Computed values

compound; symmetry; case; functional; result
rock-salt lanthanum phosphide; Fm-3m; +2.4% biaxial strain in the (001) plane, other dimensions held; DFT-PBEsol; "E_strain 17.71 meV atom⁻¹; average of the two in-plane principal stresses (tension taken as positive) 4.284 GPa"
ordered Cd0.5Zn0.5S; P3m1; +1% uniaxial strain along [0001]; SevenNet-l3i5+D3(BJ) (machine-learned potential); "E_strain 0.610 meV atom⁻¹; σ (uniaxial, tension positive) 0.887 GPa"
Sn3TiS8; R-3m; +1% uniaxial strain along [11-20]; DFT-PBEsol; "E_strain 0.295 meV atom⁻¹; σ (uniaxial, tension positive) 0.594 GPa"
Ni3Co2Si10; I4/mmm; -3% biaxial strain in the (001) plane; GFN1-xTB (tight binding); "E_strain 2.051 meV atom⁻¹; average of the two in-plane principal stresses (tension taken as positive) -0.216 GPa"